Crystal & Space group & Case & Functional & Remark & Vertical emission energy if radiative (electron capture at charge +3) [eV] \\
\hline
monoclinic HfO2 & P21/c & Tc on Hf's site, net spin 0 μB at charge +3 and 1 μB at charge +2 & HISS & such values missed their lab check & 5.03 \\